Calculated properties

When thermal ALD of NiSi on Ni/Si-terminated NiSi(010) (axes b < a < c) from Ni(CO)4, then Si2Cl6, then H2 (doses: 10 Pa for 2 s then 100 Pa for 10 s then 100 Pa for 10 s, with 5 s purges) is calculated with a mean-field microkinetic model on rev-vdW-DF2 (worse than guessing on published processes) (remark: this model missed its lab check; growth from the precursor alone may be false; the model has no sink for the precursor's carbon, so any that stays limits growth; saturation is unsure, as dense layers rebuild the surface; unlimited, CVD-like growth from an endless supply of gas, off the film's composition), the net areal density of Ni atoms added per cycle at 100 °C is 12 atoms/nm² and the net areal density of Si atoms added per cycle at 100 °C is 0.00 atoms/nm².